{"compound": "Mg2CdZnS4", "space_group": "Cm", "method": "DFT-r2SCAN", "remark": "doubtful: it includes the strain energy of another functional's geometry", "formation energy [eV/atom]": -1.3}
{"compound": "tetragonal Ba2SO", "space_group": "P4/mmm, no. 123", "method": "DFT-r2SCAN", "formation energy [eV/atom]": -2.4}
{"compound": "tetragonal Pb2HfRuO6", "space_group": "I4/m, no. 87", "method": "revTPSS", "remark": "doubtful: it includes the strain energy of another functional's geometry", "formation energy [eV/atom]": -1.8}
{"compound": "Cu2TlInSe4", "space_group": "I-4", "method": "DFT-PBEsol", "remark": "doubtful: it includes the strain energy of another functional's geometry", "formation energy [eV/atom]": -0.3}
{"compound": "trigonal Ga2Al3BN6", "space_group": "P3m1, no. 156", "method": "MACE-MPA-0 (machine-learned potential)", "formation energy [eV/atom]": -0.9}
{"compound": "orthorhombic ordered Cs0.5Na0.5Cl", "space_group": "Cmcm, no. 63", "method": "DFT (LDA)", "remark": "doubtful: it includes the strain energy of another functional's geometry", "formation energy [eV/atom]": -2.1}
{"compound": "Sn2CdSeTe2", "space_group": "P3m1", "method": "DFT-PBE", "formation energy [eV/atom]": -0.3}
{"compound": "CdMnTe2", "space_group": "P3m1", "method": "r²SCAN+rVV10", "remark": "not the ground state; doubtful: it includes the strain energy of another functional's geometry", "formation energy [eV/atom]": -0.5}
{"compound": "cubic K2TaNbS6", "space_group": "Fm-3m, no. 225", "method": "PET-MAD-S 1.6+D3(BJ) (machine-learned potential)", "formation energy [eV/atom]": -1.3}
{"compound": "cubic ordered InSb0.75P0.25", "space_group": "P-43m, no. 215", "method": "DFT-r2SCAN", "formation energy [eV/atom]": -0.2}
{"compound": "tetragonal ordered MgS0.2Se0.8", "space_group": "I-4m2, no. 119", "method": "DFT-PBEsol", "formation energy [eV/atom]": -1.3}
{"compound": "rhombohedral CdCuS2", "space_group": "R3m, no. 160", "method": "DFT-PBE", "remark": "doubtful: it includes the strain energy of another functional's geometry", "formation energy [eV/atom]": -0.3}
{"compound": "triclinic Mn2SbO5", "space_group": "P-1, no. 2", "method": "PBE+U", "formation energy [eV/atom]": -1.7}
{"compound": "trigonal ordered Si0.5Ge0.25Sn0.25", "space_group": "P3m1, no. 156", "method": "revPBE", "remark": "doubtful: it includes the strain energy of another functional's geometry", "formation energy [eV/atom]": 0.1}
{"compound": "monoclinic W2Ta2Ge3Si5", "space_group": "Pm, no. 6", "method": "DFT (LDA)", "remark": "doubtful: it includes the strain energy of another functional's geometry", "formation energy [eV/atom]": -0.3}
{"compound": "trigonal In3NPSb", "space_group": "P3m1, no. 156", "method": "PET-MAD-S 1.6 (machine-learned potential)", "formation energy [eV/atom]": 0.0}